Simulation summary

With DFT (LDA), we obtain for the (001) surface of Cd2CuP2O8 [P-1] (6.5 Å film) (remark: doubtful) a work function of 6.27 eV. With DFT (LDA), we obtain for the (010) surface plane of monoclinic Zn3NiY [P21/m] (6.0-Å-thick slab) a work function of 3.89 eV. With DFT-r2SCAN, we obtain for a thin (10-10)-oriented layer of GaAu (approximately 10 Å thick, with In on the outermost Ga sites) a work function of 4.13 eV. Calculations on a thin (11-20)-oriented layer of Zr4GeC2As (approximately 8 Å thick, with Sc on the outermost Zr sites) with DFT-PBEsol yield a work function of 3.21 eV.